DFT results

## Pd2Cu3 [P4/mmm], +1.12% shear strain between [110] and [001]
PET-MAD-S 1.6 (machine-learned potential) results
strain energy E_s: 0.454 meV atom⁻¹
shear stress τ: 1.055 GPa

## Pb4S3Se [Pmmm], (001) plane strained biaxially by -1.2%
DFT-PBEsol results
strain energy E_s: 2.714 meV atom⁻¹
avg. in-plane stress (+ = tension): -1.356 GPa